Computed values

crystal  space group  case  theory  remark  surface energy [J/m2]
Cs3Cl2Br  P-3m1  (10-10) surface, 12.8 Å film  PET-OMat-S+D3(BJ) (machine-learned potential)  -  0.35
palladium telluride (Pd$_4$Te)  P$\bar{4}$2$_1$c  (101) facet, 7.9 Å thick film  LDA (VWN)  doubtful: it includes the strain energy of another functional's geometry  1.34
ZrTiTe3  P21/m  (010) surface, 9.5 Å film  LDA  doubtful: it includes the strain energy of another functional's geometry  0.81
molybdenum aluminum carbide (Mo$_2$AlC)  R3m  (11$\bar{2}$0) facet, 7.5 Å thick film  HSE06  doubtful: it includes the strain energy of another functional's geometry  2.63
magnesium copper indium telluride (MgCuInTe$_3$)  Cm  (010) facet, 4.4 Å thick film  PET-OMat-S (machine-learned potential)  -  0.24
Ta$_5$W$_4$ intermetallic  I4/mmm  (110) facet, 6.8 Å thick film  PET-OMAD-S (machine-learned potential)  -  2.93
Ti$_2$PtAl$_3$ intermetallic  Cmmm  (100) facet, 9.5 Å thick film  LDA  doubtful: it includes the strain energy of another functional's geometry  2.18
MnCo$_2$ intermetallic  Cmcm  (001) facet, 5.8 Å thick film  MEAM (force field)  -  1.72